[HSE] HfZrO4 [P21], interstitial Fe, an ordered alloy (remark: a lower state may be missing; this method missed its lab check on levels): zero-phonon line for hole capture in charge state +1 = 3.21 eV, lattice relaxation energy for hole capture by the +1 charge state = 0.98 eV, avg. phonon energy (h⁺ capture at q = +1) = 62 meV, lower bound on the electron–phonon coupling strength (Huang–Rhys S) for hole capture at defect charge +1 = 15.8, classical nonradiative hole-trapping barrier (defect charge +1 before capture) = 1.28 eV, PL band maximum ħω_max for radiative capture of a VBM hole in charge state +1 = 2.23 eV
[DD-RSH-CAM] zinc blende cadmium(II) telluride [F-43m], point defect Mo_i (remark: a lower state may be missing; this method missed its lab check on levels): zero-phonon line energy E_ZPL for capture of an electron by the defect with charge +2 = 1.23 eV, Franck-Condon shift dFC for capture of an electron by a center of charge +2 = 0.65 eV, peak emission energy Eem for electron capture at charge +2 (if radiative) = 0.58 eV, luminescence band width at 300 K for capture of an electron by the defect with charge +2 = 0.44 eV
[r²SCAN+rVV10 with HSE06 band edges] Mg3CdTe4 [P-43m], point defect Si_Mg, chemically ordered alloy: zero-phonon line for hole capture in charge state 0 = 1.54 eV, lattice relaxation energy for hole capture by the 0 charge state = 0.34 eV, avg. phonon energy (h⁺ capture at q = 0) = 19 meV, lower bound on the electron–phonon coupling strength (Huang–Rhys S) for hole capture at defect charge 0 = 18.0, classical nonradiative hole-trapping barrier (defect charge 0 before capture) = 1.06 eV, 300 K emission peak width (FWHM) for capture of a VBM hole by the 0 charge state = 0.32 eV
[DD-RSH-CAM] Ge4Se3S [P-1], interstitial Pd, an ordered alloy (remark: a lower state may be missing; a charge may not be stable; this method missed its lab check on levels): zero-phonon line energy E_ZPL for capture of an electron by the defect with charge +1 = 1.01 eV, Franck-Condon shift dFC for capture of an electron by a center of charge +1 = 0.26 eV, peak emission energy Eem for electron capture at charge +1 (if radiative) = 0.74 eV, luminescence band width at 300 K for capture of an electron by the defect with charge +1 = 0.28 eV
[HSE] Si2CN4 (silicon carbodiimide nitride) [Aea2], point defect W_Si: zero-phonon line energy E_ZPL for capture of an electron by the defect with charge +1 = 3.12 eV, Franck-Condon shift dFC for capture of an electron by a center of charge +1 = 0.80 eV, mean phonon energy ħω for electron capture at q = +1 = 124 meV, classical electron capture barrier for charge state +1 = 1.69 eV, peak emission energy Eem for electron capture at charge +1 (if radiative) = 2.32 eV, luminescence band width at 300 K for capture of an electron by the defect with charge +1 = 0.75 eV
[DD-RSH-CAM] Ge4SeS3 [P-1], Bi on S's site, an ordered alloy, on the 2i site with 3 Ge neighbours at a mean 2.43 Å (remark: may be too deep; a charge may not be stable; this method missed its lab check on levels): zero-phonon line energy E_ZPL for capture of an electron by the defect with charge 0 = 1.03 eV, Franck-Condon shift dFC for capture of an electron by a center of charge 0 = 0.21 eV, mean phonon energy ħω for electron capture at q = 0 = 19 meV, lower bound on the electron–phonon coupling strength (Huang–Rhys S) for electron capture at defect charge 0 = 11.2, classical electron capture barrier for charge state 0 = 0.80 eV, peak emission energy Eem for electron capture at charge 0 (if radiative) = 0.82 eV
[HSE] normal spinel magnesium aluminium oxide, point defect Re_Al: zero-phonon line for hole capture in charge state 0 = 4.62 eV, lattice relaxation energy for hole capture by the 0 charge state = 1.09 eV, avg. phonon energy (h⁺ capture at q = 0) = 84 meV, lower bound on the electron–phonon coupling strength (Huang–Rhys S) for hole capture at defect charge 0 = 13.1, classical nonradiative hole-trapping barrier (defect charge 0 before capture) = 2.85 eV, PL band maximum ħω_max for radiative capture of a VBM hole in charge state 0 = 3.53 eV
[HSE] 2H-MoTe2 [P63/mmc], interstitial Ta (remark: a lower state may be missing; not converged with the cell's size; this method missed its lab check on levels): zero-phonon line for hole capture in charge state -1 = 0.69 eV, lattice relaxation energy for hole capture by the -1 charge state = 0.06 eV, PL band maximum ħω_max for radiative capture of a VBM hole in charge state -1 = 0.64 eV, 300 K emission peak width (FWHM) for capture of a VBM hole by the -1 charge state = 0.13 eV
[DD-RSH-CAM] MgZnSe2 [P-4m2], point defect Sn_Se, chemically ordered alloy: zero-phonon line energy E_ZPL for capture of an electron by the defect with charge +1 = 1.97 eV, Franck-Condon shift dFC for capture of an electron by a center of charge +1 = 0.66 eV, mean phonon energy ħω for electron capture at q = +1 = 22 meV, lower bound on the electron–phonon coupling strength (Huang–Rhys S) for electron capture at defect charge +1 = 29.8, classical electron capture barrier for charge state +1 = 0.66 eV, peak emission energy Eem for electron capture at charge +1 (if radiative) = 1.31 eV
[HSE] Al8SbAs7 [F-43m], point defect O_Sb, chemically ordered alloy (remark: a charge may not be stable; this method missed its lab check on levels): zero-phonon line for hole capture in charge state 0 = 1.13 eV, lattice relaxation energy for hole capture by the 0 charge state = 0.47 eV, avg. phonon energy (h⁺ capture at q = 0) = 32 meV, lower bound on the electron–phonon coupling strength (Huang–Rhys S) for hole capture at defect charge 0 = 14.6, classical nonradiative hole-trapping barrier (defect charge 0 before capture) = 0.23 eV, PL band maximum ħω_max for radiative capture of a VBM hole in charge state 0 = 0.66 eV
[DD-RSH-CAM] B-Ta2O5 [C2/c], Co on Ta's site (remark: this method missed its lab check on levels): zero-phonon line for hole capture in charge state -3 = 3.08 eV, lattice relaxation energy for hole capture by the -3 charge state = 1.06 eV, avg. phonon energy (h⁺ capture at q = -3) = 89 meV, lower bound on the electron–phonon coupling strength (Huang–Rhys S) for hole capture at defect charge -3 = 11.9, classical nonradiative hole-trapping barrier (defect charge -3 before capture) = 0.95 eV, PL band maximum ħω_max for radiative capture of a VBM hole in charge state -3 = 2.01 eV
[DD-RSH-CAM] ZrSiO4 [I41/amd], Mn on Si's site (remark: this method missed its lab check on levels): zero-phonon line for hole capture in charge state -2 = 4.70 eV, lattice relaxation energy for hole capture by the -2 charge state = 1.52 eV, avg. phonon energy (h⁺ capture at q = -2) = 87 meV, lower bound on the electron–phonon coupling strength (Huang–Rhys S) for hole capture at defect charge -2 = 17.4, classical nonradiative hole-trapping barrier (defect charge -2 before capture) = 1.66 eV, PL band maximum ħω_max for radiative capture of a VBM hole in charge state -2 = 3.18 eV
[HSE] monoclinic As2Se3 [P21/c], Pd on As's site, on the 4e site with 3 Se neighbours at a mean 2.42 Å: zero-phonon line for hole capture in charge state -1 = 1.02 eV, lattice relaxation energy for hole capture by the -1 charge state = 0.41 eV, avg. phonon energy (h⁺ capture at q = -1) = 16 meV, lower bound on the electron–phonon coupling strength (Huang–Rhys S) for hole capture at defect charge -1 = 26.2, classical nonradiative hole-trapping barrier (defect charge -1 before capture) = 0.23 eV, PL band maximum ħω_max for radiative capture of a VBM hole in charge state -1 = 0.61 eV
[r²SCAN with HSE06 band edges] Zn4SeS3 [P-43m], point defect Bi_Se, chemically ordered alloy (remark: this method missed its lab check on levels): zero-phonon line for hole capture in charge state -1 = 1.58 eV, lattice relaxation energy for hole capture by the -1 charge state = 0.35 eV, avg. phonon energy (h⁺ capture at q = -1) = 25 meV, lower bound on the electron–phonon coupling strength (Huang–Rhys S) for hole capture at defect charge -1 = 14.0, classical nonradiative hole-trapping barrier (defect charge -1 before capture) = 1.06 eV, 300 K emission peak width (FWHM) for capture of a VBM hole by the -1 charge state = 0.33 eV
[DD-RSH-CAM] GaAl3P4 [P-43m], interstitial W, an ordered alloy (remark: a lower state may be missing; this method missed its lab check on levels): zero-phonon line for hole capture in charge state 0 = 1.38 eV, lattice relaxation energy for hole capture by the 0 charge state = 0.15 eV, avg. phonon energy (h⁺ capture at q = 0) = 45 meV, lower bound on the electron–phonon coupling strength (Huang–Rhys S) for hole capture at defect charge 0 = 3.3, classical nonradiative hole-trapping barrier (defect charge 0 before capture) = 2.51 eV, PL band maximum ħω_max for radiative capture of a VBM hole in charge state 0 = 1.23 eV
[DD-RSH-CAM] Al7BN8 [Cm], point defect Li_i, chemically ordered alloy (remark: a lower state may be missing; the carriers may be the host's own; this method missed its lab check on levels): zero-phonon line for hole capture in charge state 0 = 4.49 eV, lattice relaxation energy for hole capture by the 0 charge state = 1.42 eV, avg. phonon energy (h⁺ capture at q = 0) = 90 meV, classical nonradiative hole-trapping barrier (defect charge 0 before capture) = 1.66 eV, PL band maximum ħω_max for radiative capture of a VBM hole in charge state 0 = 3.07 eV, 300 K emission peak width (FWHM) for capture of a VBM hole by the 0 charge state = 0.87 eV
[r²SCAN+rVV10 with HSE06 band edges] cristobalite-like germanium(IV) selenide [I-42d], point defect Bi_Se (remark: this method missed its lab check on levels): zero-phonon line for hole capture in charge state -1 = 1.65 eV, lattice relaxation energy for hole capture by the -1 charge state = 0.51 eV, avg. phonon energy (h⁺ capture at q = -1) = 15 meV, lower bound on the electron–phonon coupling strength (Huang–Rhys S) for hole capture at defect charge -1 = 34.4, classical nonradiative hole-trapping barrier (defect charge -1 before capture) = 0.64 eV, 300 K emission peak width (FWHM) for capture of a VBM hole by the -1 charge state = 0.39 eV
[HSE] InAlP2 [P-4m2], point defect Mo_Al: zero-phonon line energy E_ZPL for capture of an electron by the defect with charge +1 = 1.13 eV, Franck-Condon shift dFC for capture of an electron by a center of charge +1 = 0.10 eV, peak emission energy Eem for electron capture at charge +1 (if radiative) = 1.03 eV, luminescence band width at 300 K for capture of an electron by the defect with charge +1 = 0.17 eV
[DD-RSH-CAM] InAl3P4 [P-43m], point defect Ir_In, chemically ordered alloy: zero-phonon line for hole capture in charge state -1 = 1.44 eV, lattice relaxation energy for hole capture by the -1 charge state = 0.26 eV, avg. phonon energy (h⁺ capture at q = -1) = 38 meV, lower bound on the electron–phonon coupling strength (Huang–Rhys S) for hole capture at defect charge -1 = 6.9, classical nonradiative hole-trapping barrier (defect charge -1 before capture) = 1.36 eV, PL band maximum ħω_max for radiative capture of a VBM hole in charge state -1 = 1.18 eV
[HSE] Ga7AlAs8 [F-43m], point defect K_Al, chemically ordered alloy (remark: not converged with the cell's size; a charge may not be stable): zero-phonon line energy E_ZPL for capture of an electron by the defect with charge 0 = 0.77 eV, Franck-Condon shift dFC for capture of an electron by a center of charge 0 = 0.10 eV, mean phonon energy ħω for electron capture at q = 0 = 22 meV, classical electron capture barrier for charge state 0 = 1.07 eV, peak emission energy Eem for electron capture at charge 0 (if radiative) = 0.67 eV, luminescence band width at 300 K for capture of an electron by the defect with charge 0 = 0.18 eV
[HSE] MgZn7Se8 [F-43m], point defect Ru_i, chemically ordered alloy (remark: a lower state may be missing; this method missed its lab check on levels): zero-phonon line energy E_ZPL for capture of an electron by the defect with charge +2 = 1.53 eV, Franck-Condon shift dFC for capture of an electron by a center of charge +2 = 0.48 eV, mean phonon energy ħω for electron capture at q = +2 = 21 meV, lower bound on the electron–phonon coupling strength (Huang–Rhys S) for electron capture at defect charge +2 = 23.1, classical electron capture barrier for charge state +2 = 0.57 eV, peak emission energy Eem for electron capture at charge +2 (if radiative) = 1.05 eV
[HSE] MgZnO2 [Pmc2_1], point defect Ce_Zn, chemically ordered alloy (remark: not checked against measurements): zero-phonon line energy E_ZPL for capture of an electron by the defect with charge +2 = 2.03 eV, Franck-Condon shift dFC for capture of an electron by a center of charge +2 = 1.09 eV, mean phonon energy ħω for electron capture at q = +2 = 77 meV, lower bound on the electron–phonon coupling strength (Huang–Rhys S) for electron capture at defect charge +2 = 14.1, classical electron capture barrier for charge state +2 = 0.21 eV, peak emission energy Eem for electron capture at charge +2 (if radiative) = 0.95 eV
[DD-RSH-CAM] ζ-diniobium pentoxide, point defect Ag_i (remark: a lower state may be missing; a charge may not be stable; this method missed its lab check on levels): zero-phonon line energy E_ZPL for capture of an electron by the defect with charge +2 = 3.14 eV, Franck-Condon shift dFC for capture of an electron by a center of charge +2 = 1.45 eV, mean phonon energy ħω for electron capture at q = +2 = 61 meV, classical electron capture barrier for charge state +2 = 0.50 eV, peak emission energy Eem for electron capture at charge +2 (if radiative) = 1.69 eV, luminescence band width at 300 K for capture of an electron by the defect with charge +2 = 0.77 eV
[HSE] alpha-quartz GeO2 [P3121], interstitial Pt (remark: a lower state may be missing; this method missed its lab check on levels): zero-phonon line for hole capture in charge state +1 = 2.87 eV, lattice relaxation energy for hole capture by the +1 charge state = 1.73 eV, avg. phonon energy (h⁺ capture at q = +1) = 41 meV, lower bound on the electron–phonon coupling strength (Huang–Rhys S) for hole capture at defect charge +1 = 41.9, classical nonradiative hole-trapping barrier (defect charge +1 before capture) = 0.19 eV, PL band maximum ħω_max for radiative capture of a VBM hole in charge state +1 = 1.14 eV